Compound & Symmetry & Method & Remark & Heat of formation [eV/atom] \\
\hline
Sc5RhAu4 & P4/mmm & optB86b-vdW & doubtful: it includes the strain energy of another functional's geometry & -0.86 \\
CoFeSc2 & P4/mmm & MACE-MPA-0 (machine-learned potential) & - & -0.19 \\
Cu2CeLaSi2 & P-3m1 & PBEsol & - & -0.58 \\
GaRu2U2 & P4/mbm & rMS-RPBEl & doubtful: it includes the strain energy of another functional's geometry & -0.19 \\
Mg7Sn & P-6m2 & vdW-DF2 & - & -0.01 \\
Mn2Se3 & R-3 & vdW-DF-C09 & doubtful: it includes the strain energy of another functional's geometry & -0.37 \\
InSb4S7 & P-3m1 & vdW-DF2 & doubtful: it includes the strain energy of another functional's geometry & -0.27 \\
NiCo3Ge4 & C2/m & r2SCAN+rVV10 & - & -0.12 \\